DFT results

crystal & space group & expt. & functional & formation energy from the elements [eV/atom] \\
\hline
trigonal ordered BaIn$_2$As$_{0.25}$P$_{1.75}$ & P3m1, #156 & - & r2SCAN+rVV10 & -0.77 \\
tetragonal Mn$_2$Ni$_4$Sb$_4$TaZr & I$\bar{4}$, #82 & - & r2SCAN & -0.43 \\
orthorhombic CoNi$_2$ & Immm, #71 & - & r2SCAN & -0.01 \\
orthorhombic BaBeC$_2$N$_4$ & Pnma, #62 & - & r2SCAN+rVV10 & -0.81 \\
monoclinic MgN$_3$Zr$_2$ & C2/c, #15 & - & r2SCAN & -1.72 \\
triclinic AlBrCl$_5$GaH$_4$SSe & P1, #1 & - & r2SCAN+rVV10 & -0.95 \\
tetragonal Hg$_2$PoSe & I$\bar{4}$2d, #122 & - & r2SCAN+rVV10 & -0.12 \\
orthorhombic LaS$_2$Te$_4$Y & Amm2, #38 & - & r2SCAN+rVV10 & -1.38 \\
tetragonal ordered ZnSn$_{0.5}$Si$_{0.5}$P$_2$ & I$\bar{4}$, #82 & - & r2SCAN & -0.33 \\
double perovskite IrO$_6$Sr$_2$Y & P2$_1$/c, #14 & - & r2SCAN & -2.60 \\
monoclinic Ag$_3$Hg$_2$In & P2/c, #13 & - & r2SCAN & 0.02 \\
Pt8Ir2Te3Se17 & Pm & - & r2SCAN & -0.42 \\
KSr3Cd2Ga3Ge18 & R3 & - & r2SCAN+rVV10 & -0.21 \\
tetragonal ordered PrDyBiO$_4$Br$_{0.5}$Cl$_{0.5}$ & P4mm, #99 & - & HSE06 & -2.68 \\
trigonal Li$_4$Te$_4$Th & P$\bar{3}$m1, #164 & - & r2SCAN+D4 & -1.20 \\
tetragonal Bi$_2$LiMgSn$_2$Y$_2$ & P$\bar{4}$m2, #115 & - & r2SCAN+rVV10 & -0.69 \\
Ti5ON4 & P63/mmc & - & r2SCAN & -2.08 \\
orthorhombic Bi$_3$Li$_4$ & Immm, #71 & - & LDA & -0.45 \\
tetragonal BeN$_4$P$_2$ & I$\bar{4}$2d, #122 & - & r2SCAN & -0.72 \\
AlF3 & P6322 & AlF3 (α, R-3c): formation enthalpy -361 kcal/mol (298 K) & r2SCAN & -3.82 \\
rhombohedral BrCsK$_8$ & R3m, #160 & - & optB86b-vdW & -0.35 \\
monoclinic MgNa$_2$S$_4$Zr & P2/m, #10 & - & r2SCAN & -1.71 \\
LiTlMg6O8 & Fm-3m & - & r2SCAN & -2.50 \\
orthorhombic AcCrS$_3$ & Pnma, #62 & - & HSE06 & -1.74 \\